Calculated properties

[PBE+D3] vacancy-ordered double perovskite cesium tin(IV) bromide, (111)-oriented surface, 6.2 Å film (remark: doubtful: it includes the strain energy of another functional's geometry): surface energy = 0.17 J/m^2
[r2SCAN+D4] Si3C (space group No. 156), (11-20)-oriented surface, 6.8 Å film (remark: doubtful: it includes the strain energy of another functional's geometry): surface energy = 0.92 J/m^2
[PBE+U] ZnTiO3 (zinc metatitanate) (space group No. 33), (010)-oriented surface, 5.1 Å film (remark: doubtful: it includes the strain energy of another functional's geometry): surface energy = 1.14 J/m^2
[MACE-MPA-0 (machine-learned potential)] WMoN (space group P2/m), (110) surface, 4.9 Å film: surface energy = 1.59 J/m^2
[PBE+D2] B27 titanium monosilicide, (001)-oriented surface, 7.5 Å film (remark: doubtful: it includes the strain energy of another functional's geometry): surface energy = 2.84 J/m^2
[GGA-PBEsol] MnSiSb2 (space group No. 156), (11-20)-oriented surface, 4.0 Å film: surface energy = 0.58 J/m^2
[GGA-PBE] YPt2Ga2 (space group No. 139), (100)-oriented surface, 6.2 Å film: surface energy = 1.34 J/m^2
[PBE+SOC] WC-type niobium mononitride (space group No. 187), (11-20)-oriented surface, 4.4 Å film (remark: doubtful: it includes the strain energy of another functional's geometry): surface energy = 3.03 J/m^2
[PET-MAD-S 1.6 (machine-learned potential)] SnSi3C4 (space group P3m1), (11-20) surface, 6.4 Å film: surface energy = 2.14 J/m^2
[revTPSS] InAl2PAs2 (space group No. 119), (100)-oriented surface, 6.1 Å film (remark: doubtful: it includes the strain energy of another functional's geometry): surface energy = 0.73 J/m^2
[GGA-PBEsol] InGaN2 (space group No. 31), (100)-oriented surface, 6.8 Å film (remark: doubtful: it includes the strain energy of another functional's geometry): surface energy = 1.49 J/m^2
[PBE+U] LiNiOS (space group No. 160), (11-20)-oriented surface, 9.1 Å film (remark: doubtful: it includes the strain energy of another functional's geometry): surface energy = 0.29 J/m^2